Simulation summary

α-quartz SiO2(0001) with 9.7 geminal silanols per nm², surface O atom (bonded to Si, and to Hf of the adsorbate; accepting an H bond from O; 0.4 Å above the adsorbate-free surface's top heavy atom) beside reacted HfCp(NMe2)3 (turned into C11H25HfN3 (with H2 from the slab, on O)), coverage 0.70 per nm² by PBEsol ΔSCF on r2SCAN+rVV10 geometries (remark: its lab check passed, but had no case like this; other products may be lower) -> oxygen 1s ionisation energy referred to the adsorbate-free surface's vacuum level after calibration against a single measured line 536.61 eV, O 1s BE shift from the substrate signal -1.37 eV